DFT results

1. Al(N(CH3)2)3 adsorbed on Al/Ni-terminated NiAl(110) precovered with 6.1 Cl per nm², 1.64 nm² cell: rev-vdW-DF2 (remark: the search may have missed a lower arrangement of the layer) shortest bond from adsorbate Al to surface Ni 2.41 Å, shortest bond from adsorbate Al to surface Al 2.86 Å, shortest bond from adsorbate N to surface Al 2.04 Å, longest Al-N bond length within the adsorbate 2.00 Å, longest C-N bond length within the adsorbate 1.49 Å